DFT results

When a thin film exposing the (100) face of SnO2 (~11 Å thick, outermost O replaced by Se) is calculated with PBE (remark: doubtful), the work function is 5.27 eV.